{"compound": "the reaction Ru(PF3)5(g) + 15/2 H2(g) + 5 NH3(g) → Ru(s) + 5/2 N2(g) + 5 PH3(g) + 15 HF(g)", "method": "rev-vdW-DF2", "remark": "this method missed its lab check, putting depositions too far uphill", "ΔE_el for the reaction [eV]": 13.52, "free energy change of the reaction at 200 °C, 1 bar of each gas [eV]": 5.82, "free energy change of the reaction at 300 °C, 1 bar of each gas [eV]": 4.34, "free energy change of the reaction at 400 °C, 1 bar of each gas [eV]": 2.87}
{"compound": "reaction MoO2Cl2(g) + 3/8 (CH3)2NNH2(g) → Mo(s) + 3/4 CO2(g) + 3/8 N2(g) + 2 HCl(g) + 1/2 H2O(g)", "method": "optB88-vdW//rev-vdW-DF2", "remark": "this method missed its lab check, putting depositions too far uphill", "ΔE_el for the reaction [eV]": 1.56, "free energy change of the reaction at 200 °C, 1 bar of each gas [eV]": -0.04, "free energy change of the reaction at 300 °C, 1 bar of each gas [eV]": -0.33, "free energy change of the reaction at 400 °C, 1 bar of each gas [eV]": -0.62}